Simulation summary

According to rVV10, a neutral Se vacancy defect (next to 3 W) in ordered W0.5Mo0.5Se2 (space group P-6m2) (24-atom host supercell) has a mean outward shift of the defect site's first shell of neighbours of -0.087 Å and a largest shift of a host atom of 0.104 Å. At the PBE level, a neutral O vacancy (site 1 of 2) in SiO2 (space group Pna21) (24-atom cell) shows a calculated widest gap near the Fermi level of 5.477 eV and a calculated gap between filled and empty levels of 5.477 eV. When undoped SiO2 (quartz, P3121) is measured, the band gap is 9.0 eV (approximate). At the r²SCAN+D4 level, the (110) surface of Se (space group Pbam) (10.9 Å film) (remark: doubtful: it includes the strain energy of another functional's geometry) shows a surface energy of 0.07 J/m². In experiments on Se (P3121), the mean surface energy is 0.291 J/m² (sessile drop). At the r²SCAN level, a two-dimensional (2D) nanosheet of Al6Te3Se2S shows a mean distance to the nearest neighbour of 2.510 Å, a height between the outermost atoms of 5.023 Å, a lattice constant a of 6.750 Å, a mean distance from Se to its 3 nearest neighbours of 2.513 Å and a mean distance from S to its 3 nearest neighbours of 2.375 Å. At the PBEsol level, a P-on-Sb substitution in FeSb (space group Cmcm) (1 out of 16) shows a density of states within about 0.4 eV of the Fermi level of 0.853 states/eV per atom, a spin polarisation near the Fermi level of -3.07 %, a net spin moment of the cell of 0.348 μB and a largest spin moment on one atom of 1.529 μB. At the r²SCAN level, cubic GeTe shows a density of states within about 0.4 eV of the Fermi level of 0.097 states/eV per atom. At the LDA level, Mo3GeSi5 (space group Fmm2) shows a density of states within about 0.4 eV of the Fermi level of 0.138 states/eV per atom. According to PBE+D3(BJ), a sheet of BiSbTe3 (space group Cm) (1 layer) has a mean distance to the nearest neighbour of 3.030 Å, a height between the outermost atoms of 7.544 Å, a lattice constant a of 8.589 Å and a lattice constant b of 14.87 Å. At the r²SCAN+D3(BJ) level, a Sn-on-Bi substitution in orthorhombic BiSbSe3 (space group Pnma) (x_Sn = 12.5%) shows a calculated widest gap near the Fermi level of 0.809 eV and a calculated gap between filled and empty levels of 0.000 eV. According to PBE+D3, an As-on-Si substitution in alpha-SrSi2 (1 out of 16) (remark: doubtful: it includes the strain energy of another functional's geometry) has a substitution energy of -0.27 eV. According to LDA, a neutral Bi vacancy defect (site 2 of 2) in ordered BiSbSe0.5Te2.5 (space group Cm) (30-atom host supercell) (remark: doubtful) has a net spin moment of the cell of 0.972 μB. At the PBEsol level, the (111) surface of NiSi2 (space group Fm-3m) (6.2 Å film) shows a mean distance to the nearest neighbour of 2.305 Å, a distance between the film's outermost nuclei of 4.388 Å and a shortest distance between two atoms of 2.303 Å.